Crystal  Symmetry  Functional  Result
Hg2SbF6  I4/mmm  r²SCAN+rVV10  volume 18.5 A^3/atom
As2CuGaGeP2Si  P1, no. 1  HSE  calculated band gap 1.13 eV
SSiY  P31m, no. 157  r²SCAN  ρ_calc 3.69 g/cm3; decomposition energy (negative if stable) 73 meV/atom; crystal binding energy relative to isolated atoms 5.40 eV per atom; N(EF) 0.23 per eV per atom
Mn5Ni  Amm2  r²SCAN  net spin moment 0.00 μ_B/atom